Simulation summary

Formula & Space group & Case & Theory & Remark & Result \\
\hline
Cd5STe4 & I4/mmm & - & r2SCAN meta-GGA & - & density of states within about 0.2 eV of the Fermi level 0.244 states/eV per atom \\
hexagonal HfNbN2 & P-6m2, hexagonal & - & optB88-vdW & - & density of states within about 0.2 eV of the Fermi level 0.451 states/eV per atom; mean Fermi velocity 3.257 10⁵ m/s \\
trigonal AuNiPdSn & P3m1, trigonal & - & r2SCAN meta-GGA & - & density of states within about 0.2 eV of the Fermi level 0.465 states/eV per atom; mean Fermi velocity 5.191 10⁵ m/s \\
tetragonal Ta3W3N4 & P4mm, tetragonal & uniaxially strained by -0.5% along [110] & r2SCAN meta-GGA & - & density of states within about 0.2 eV of the Fermi level 0.262 states/eV per atom; energy relative to the unstrained cell 0.589 meV/atom; uniaxial stress, positive in tension -3.219 GPa \\
rhombohedral MnBi2P2I2 & R-3m, rhombohedral & -1.5% biaxial strain parallel to (0001) & LDA (VWN) & doubtful & density of states within about 0.2 eV of the Fermi level 0.228 states/eV per atom; spin polarisation near the Fermi level -11.06 % \\
orthorhombic ZrTiSi2 & Pmn2_1, orthorhombic & - & DFT-LDA & - & density of states within about 0.2 eV of the Fermi level 0.297 states/eV per atom \\
cubic elpasolite Rb2KVF6 & - & - & WC & - & density of states within about 0.2 eV of the Fermi level 0.754 states/eV per atom; spin polarisation near the Fermi level 100 %; largest spin moment on one atom 1.814 μB \\
orthorhombic Mn2AuAl & Pmmm, orthorhombic & +1.5% biaxial (001) strain at constant perpendicular cell length & r2SCAN meta-GGA & - & density of states within about 0.2 eV of the Fermi level 0.609 states/eV per atom; mean Fermi velocity 4.063 10⁵ m/s; spin polarisation near the Fermi level -45.47 %; largest spin moment on one atom 3.643 μB \\
tetragonal Cu2HfVO4 & P4/mmm, tetragonal & - & DFT-LDA & - & density of states within about 0.2 eV of the Fermi level 0.363 states/eV per atom; spin polarisation near the Fermi level 45.22 %; largest spin moment on one atom 2.011 μB \\
Ni4GeSn & P-6m2 & - & LDA (VWN) & - & density of states within about 0.2 eV of the Fermi level 0.628 states/eV per atom \\
orthorhombic MnFePt2 & Pmmm, orthorhombic & - & DFT (PBEsol) & not the ground state & density of states within about 0.2 eV of the Fermi level 0.897 states/eV per atom; spin polarisation near the Fermi level -37.66 %; largest spin moment on one atom 3.511 μB \\
tetragonal WP (tungsten monophosphide) & I4_1md, tetragonal & uniaxially strained by +1% along [100] & DFT (PBEsol) & - & density of states within about 0.2 eV of the Fermi level 0.526 states/eV per atom; mean Fermi velocity 4.836 10⁵ m/s; energy relative to the unstrained cell 1.259 meV/atom; uniaxial stress, positive in tension 2.904 GPa \\
KHg & P-1 & +3% biaxial strain in the (001) plane & DFT (PBE) & - & density of states within about 0.2 eV of the Fermi level 0.477 states/eV per atom \\
CdI2-type platinum(IV) selenide & - & - & DFT (PBEsol) & - & density of states within about 0.2 eV of the Fermi level 0.244 states/eV per atom \\
diamond cubic elemental tin & - & -0.5% biaxial strain parallel to (001) & PBE+D3(BJ) & - & density of states within about 0.2 eV of the Fermi level 0.062 states/eV per atom; energy relative to the unstrained cell 0.310 meV/atom; mean in-plane stress, positive in tension -0.289 GPa \\
Pd3Ni & C2/c & - & DFT-LDA & - & density of states within about 0.2 eV of the Fermi level 1.650 states/eV per atom; spin polarisation near the Fermi level -56.53 %; largest spin moment on one atom 0.901 μB \\
trigonal WSnS3Se & P3m1, trigonal & - & MS2 & - & density of states within about 0.2 eV of the Fermi level 0.190 states/eV per atom \\
hexagonal KGeAsCl2 & P-6m2, hexagonal & at 1.5 GPa & LAK & - & density of states within about 0.2 eV of the Fermi level 0.975 states/eV per atom \\
quaternary Heusler RuFeCoSi & - & - & r2SCAN meta-GGA & doubtful & density of states within about 0.2 eV of the Fermi level 0.224 states/eV per atom; spin polarisation near the Fermi level 67.14 % \\
rhombohedral MgIrP2 & R3m, rhombohedral & - & DFT-LDA & - & density of states within about 0.2 eV of the Fermi level 0.494 states/eV per atom; mean Fermi velocity 5.141 10⁵ m/s \\
rock-salt zirconium monoarsenide & - & - & r2SCAN meta-GGA & - & density of states within about 0.2 eV of the Fermi level 0.495 states/eV per atom; mean Fermi velocity 7.484 10⁵ m/s \\
tetragonal Pb2ZrNbO6 & P4/mmm, tetragonal & +3.6% shear deformation between [110] and [001] & DFT (PBE) & doubtful: the cells may differ in a second way, such as a distortion that only some of them made, so their differences needn't come from the stated change & density of states within about 0.2 eV of the Fermi level 0.310 states/eV per atom \\
monoclinic TaMoS4 & Cm, monoclinic & +1.5% biaxial (100) strain at constant perpendicular cell length & PW91 & - & density of states within about 0.2 eV of the Fermi level 0.440 states/eV per atom \\
cubic Ag3Zn & Pm-3m, cubic & - & DFT (PBE) & - & density of states within about 0.2 eV of the Fermi level 0.267 states/eV per atom; mean Fermi velocity 12.38 10⁵ m/s \\
rhombohedral V2RuCoSi2 & R-3m, rhombohedral & - & DFT-LDA & - & density of states within about 0.2 eV of the Fermi level 0.979 states/eV per atom \\
monoclinic V2H (divanadium hydride) & C2/m, monoclinic & - & optB86b-vdW & - & density of states within about 0.2 eV of the Fermi level 0.737 states/eV per atom; mean Fermi velocity 3.334 10⁵ m/s \\
Ta2CrMoP4 & P3m1 & - & DFT-LDA & - & density of states within about 0.2 eV of the Fermi level 0.542 states/eV per atom \\
cubic CrCo2Si & Fm-3m, cubic & - & vdW-DF-cx & - & density of states within about 0.2 eV of the Fermi level 0.581 states/eV per atom; mean Fermi velocity 1.789 10⁵ m/s; spin polarisation near the Fermi level 96.40 %; largest spin moment on one atom 2.006 μB \\
tetragonal CuO (copper monoxide) & P4_2/mmc, tetragonal & - & DFT (PBE) & - & density of states within about 0.2 eV of the Fermi level 0.547 states/eV per atom; mean Fermi velocity 3.039 10⁵ m/s \\
hexagonal CsCuI3 & P6_3/mmc, hexagonal & - & PBEsol+D3(BJ) & - & density of states within about 0.2 eV of the Fermi level 0.880 states/eV per atom \\
osbornite (titanium(III) nitride) & - & -0.75% biaxial strain parallel to (001) & DFT (PBEsol) & - & density of states within about 0.2 eV of the Fermi level 0.399 states/eV per atom; mean Fermi velocity 7.350 10⁵ m/s; energy relative to the unstrained cell 2.273 meV/atom; mean in-plane stress, positive in tension -5.435 GPa \\
monoclinic Ag2PdSn & Pm, monoclinic & +1.6% uniaxial deformation along [100], cell otherwise fixed & DFT (PBE) & - & density of states within about 0.2 eV of the Fermi level 0.380 states/eV per atom; energy relative to the unstrained cell 1.403 meV/atom; uniaxial stress, positive in tension 1.476 GPa \\